| compound | space group | theory | remark | net magnetic moment [μB per atom] |
|---|---|---|---|---|
| ordered BeTe₀.₂₅Se₀.₇₅ | No. 121 | vdW-DF-cx | - | 0.00 |
| CaPd3 | Pm-3m | r2SCAN meta-GGA | - | 0.00 |
| TmMgPt | No. 189 | r2SCAN meta-GGA | 4f moments left out | 0.00 |
| Li₄TeI₂ | No. 166 | r2SCAN+rVV10 | - | 0.00 |